First-principles data

Q: What does r²SCAN give for LiNbTe2 in No. 164?
A: The bandwidth of hyperbolic dispersion is 0.00 eV, the CIE 1976 a,b chroma is 4, the CIELAB lightness is 62, the a* (redness/greenness) is 2, the b* value is 4 and the minimum principal-axis plasma energy ħω_p,min is 1.37 eV.